Q: What does MACE-MPA-0 (machine-learned potential) give for BiSc$_4$S$_3$ [I4/mmm]?
A: The bulk elastic modulus is 78 GPa.

Task: estimate the MACE-MPA-0 (machine-learned potential) result for Co$_4$Fe$_3$ [I4/mmm].
Answer: bulk elastic modulus 206 GPa

Q: What does PET-MAD-S 1.6 (machine-learned potential) give for RbKPb2Bi2 [No. 156]?
A: The bulk elastic modulus is 18 GPa.

Task: estimate the PET-OMat-S (machine-learned potential) result for NiPdPt$_2$Mn$_2$ [P4mm].
Answer: bulk elastic modulus 145 GPa